Within r2SCAN meta-GGA, PtNiVTa in No. 47 is found to have a volume-normalised absorption cross-section of a small spherical particle in water over 400–700 nm of 13 μm²/μm³ and a volume-normalised absorption cross-section of a small spherical particle in water over 700–1350 nm of 3.9 μm²/μm³.

LaSc2Pd4Zn in R-3m was studied in r2SCAN meta-GGA, where its volume-normalised absorption cross-section of a small spherical particle in water over 400–700 nm equals 24 μm²/μm³ and its volume-normalised absorption cross-section of a small spherical particle in water over 700–1350 nm equals 4.8 μm²/μm³.

Within r2SCAN meta-GGA, Rh6FeCr in No. 123 is found to have a volume-normalised absorption cross-section of a small spherical particle in water over 400–700 nm of 8.0 μm²/μm³ and a volume-normalised absorption cross-section of a small spherical particle in water over 700–1350 nm of 2.2 μm²/μm³.

Zn5Pd2Sr5 in No. 12 was studied in r2SCAN meta-GGA, where its volume-normalised absorption cross-section of a small spherical particle in water over 400–700 nm equals 36 μm²/μm³ and its volume-normalised absorption cross-section of a small spherical particle in water over 700–1350 nm equals 5.7 μm²/μm³.

Within r2SCAN meta-GGA, Ti4VB6 in Cmmm is found to have a volume-normalised absorption cross-section of a small spherical particle in water over 400–700 nm of 14 μm²/μm³ and a volume-normalised absorption cross-section of a small spherical particle in water over 700–1350 nm of 5.1 μm²/μm³.

Within r2SCAN+rVV10, La6GeAs3Cl2 in No. 12 is found to have a volume-normalised absorption cross-section of a small spherical particle in water over 400–700 nm of 13 μm²/μm³ and a volume-normalised absorption cross-section of a small spherical particle in water over 700–1350 nm of 17 μm²/μm³.

Within r2SCAN+rVV10, RhSr2Si in No. 160 is found to have a volume-normalised absorption cross-section of a small spherical particle in water over 400–700 nm of 38 μm²/μm³ and a volume-normalised absorption cross-section of a small spherical particle in water over 700–1350 nm of 6.4 μm²/μm³.

Within r2SCAN meta-GGA, Co4Si5 in No. 11 is found to have a volume-normalised absorption cross-section of a small spherical particle in water over 400–700 nm of 10 μm²/μm³ and a volume-normalised absorption cross-section of a small spherical particle in water over 700–1350 nm of 4.0 μm²/μm³.

BiY4Se3 in No. 65 was studied in r2SCAN+rVV10, where its volume-normalised absorption cross-section of a small spherical particle in water over 400–700 nm equals 20 μm²/μm³ and its volume-normalised absorption cross-section of a small spherical particle in water over 700–1350 nm equals 15 μm²/μm³.

Bi12InRh4 in No. 204 was studied in r2SCAN+rVV10, where its volume-normalised absorption cross-section of a small spherical particle in water over 400–700 nm equals 11 μm²/μm³ and its volume-normalised absorption cross-section of a small spherical particle in water over 700–1350 nm equals 2.9 μm²/μm³.

Within r2SCAN meta-GGA, ZrLuGe4 in No. 38 is found to have a volume-normalised absorption cross-section of a small spherical particle in water over 400–700 nm of 13 μm²/μm³ and a volume-normalised absorption cross-section of a small spherical particle in water over 700–1350 nm of 4.0 μm²/μm³.

AuPtRhSc in No. 47 was studied in r2SCAN meta-GGA, where its volume-normalised absorption cross-section of a small spherical particle in water over 400–700 nm equals 8.6 μm²/μm³ and its volume-normalised absorption cross-section of a small spherical particle in water over 700–1350 nm equals 4.8 μm²/μm³.

Within r2SCAN meta-GGA, Ag2Pd3Y2 in No. 12 is found to have a volume-normalised absorption cross-section of a small spherical particle in water over 400–700 nm of 18 μm²/μm³ and a volume-normalised absorption cross-section of a small spherical particle in water over 700–1350 nm of 8.0 μm²/μm³.

δ-Cr was studied in r2SCAN meta-GGA, where its volume-normalised absorption cross-section of a small spherical particle in water over 400–700 nm equals 8.3 μm²/μm³ and its volume-normalised absorption cross-section of a small spherical particle in water over 700–1350 nm equals 2.6 μm²/μm³.

Within r2SCAN meta-GGA, Al4HfC4 in No. 164 is found to have a volume-normalised absorption cross-section of a small spherical particle in water over 400–700 nm of 11 μm²/μm³ and a volume-normalised absorption cross-section of a small spherical particle in water over 700–1350 nm of 3.4 μm²/μm³.

NiZrB4 in No. 65 was studied in r2SCAN meta-GGA, where its volume-normalised absorption cross-section of a small spherical particle in water over 400–700 nm equals 15 μm²/μm³ and its volume-normalised absorption cross-section of a small spherical particle in water over 700–1350 nm equals 6.3 μm²/μm³.

Within r2SCAN meta-GGA, Ga8Pd2Rh in No. 12 is found to have a volume-normalised absorption cross-section of a small spherical particle in water over 400–700 nm of 14 μm²/μm³ and a volume-normalised absorption cross-section of a small spherical particle in water over 700–1350 nm of 3.7 μm²/μm³.

Ca3Pd3Cu2 in Cmcm was studied in r2SCAN meta-GGA, where its volume-normalised absorption cross-section of a small spherical particle in water over 400–700 nm equals 26 μm²/μm³ and its volume-normalised absorption cross-section of a small spherical particle in water over 700–1350 nm equals 7.6 μm²/μm³.

NdAgAs2 in P4/nmm was studied in r2SCAN meta-GGA, where its volume-normalised absorption cross-section of a small spherical particle in water over 400–700 nm equals 17 μm²/μm³ and its volume-normalised absorption cross-section of a small spherical particle in water over 700–1350 nm equals 7.6 μm²/μm³.

MgSr in No. 221 was studied in r2SCAN meta-GGA, where its volume-normalised absorption cross-section of a small spherical particle in water over 400–700 nm equals 35 μm²/μm³ and its volume-normalised absorption cross-section of a small spherical particle in water over 700–1350 nm equals 10 μm²/μm³.

Within r2SCAN meta-GGA, Ir8ScY3 in No. 160 is found to have a volume-normalised absorption cross-section of a small spherical particle in water over 400–700 nm of 9.5 μm²/μm³ and a volume-normalised absorption cross-section of a small spherical particle in water over 700–1350 nm of 3.1 μm²/μm³.

PdZr3C in No. 63 was studied in r2SCAN meta-GGA, where its volume-normalised absorption cross-section of a small spherical particle in water over 400–700 nm equals 19 μm²/μm³ and its volume-normalised absorption cross-section of a small spherical particle in water over 700–1350 nm equals 4.9 μm²/μm³.

Y8As3PTe4 in R-3m was studied in r2SCAN+rVV10, where its volume-normalised absorption cross-section of a small spherical particle in water over 400–700 nm equals 10 μm²/μm³ and its volume-normalised absorption cross-section of a small spherical particle in water over 700–1350 nm equals 15 μm²/μm³.

Ga12CoZr4 in No. 229 was studied in r2SCAN meta-GGA, where its volume-normalised absorption cross-section of a small spherical particle in water over 400–700 nm equals 13 μm²/μm³ and its volume-normalised absorption cross-section of a small spherical particle in water over 700–1350 nm equals 4.2 μm²/μm³.

PtMo in No. 38 was studied in r2SCAN meta-GGA, where its volume-normalised absorption cross-section of a small spherical particle in water over 400–700 nm equals 7.1 μm²/μm³ and its volume-normalised absorption cross-section of a small spherical particle in water over 700–1350 nm equals 2.8 μm²/μm³.

Ga4Au3Ba in No. 123 was studied in r2SCAN meta-GGA, where its volume-normalised absorption cross-section of a small spherical particle in water over 400–700 nm equals 17 μm²/μm³ and its volume-normalised absorption cross-section of a small spherical particle in water over 700–1350 nm equals 3.9 μm²/μm³.

GaZn2Ag in No. 160 was studied in r2SCAN meta-GGA, where its volume-normalised absorption cross-section of a small spherical particle in water over 400–700 nm equals 6.2 μm²/μm³ and its volume-normalised absorption cross-section of a small spherical particle in water over 700–1350 nm equals 2.0 μm²/μm³.

Sc5CoAl4 in P4/mmm was studied in r2SCAN meta-GGA, where its volume-normalised absorption cross-section of a small spherical particle in water over 400–700 nm equals 13 μm²/μm³ and its volume-normalised absorption cross-section of a small spherical particle in water over 700–1350 nm equals 3.9 μm²/μm³.

Al3Mg2B10 in No. 191 was studied in r2SCAN meta-GGA, where its volume-normalised absorption cross-section of a small spherical particle in water over 400–700 nm equals 31 μm²/μm³ and its volume-normalised absorption cross-section of a small spherical particle in water over 700–1350 nm equals 9.7 μm²/μm³.

SnRh2Sb in No. 11 was studied in r2SCAN meta-GGA, where its volume-normalised absorption cross-section of a small spherical particle in water over 400–700 nm equals 13 μm²/μm³ and its volume-normalised absorption cross-section of a small spherical particle in water over 700–1350 nm equals 3.3 μm²/μm³.

Al4Y5La in No. 123 was studied in r2SCAN meta-GGA, where its volume-normalised absorption cross-section of a small spherical particle in water over 400–700 nm equals 14 μm²/μm³ and its volume-normalised absorption cross-section of a small spherical particle in water over 700–1350 nm equals 3.8 μm²/μm³.

Within r2SCAN meta-GGA, In5ZnZr6 in No. 65 is found to have a volume-normalised absorption cross-section of a small spherical particle in water over 400–700 nm of 14 μm²/μm³ and a volume-normalised absorption cross-section of a small spherical particle in water over 700–1350 nm of 7.2 μm²/μm³.